Simulation summary

compound, symmetry, case, method, remark, orientationally averaged effective hole mass (harmonic average) [m0]
pyrite-type GeN2, Pa-3, -3% uniaxial strain along [111], r²SCAN, doubtful, 0.493
TiGe2O6, P-31m, on the lattice of ZrGe2O6, TPSS, doubtful, 1.462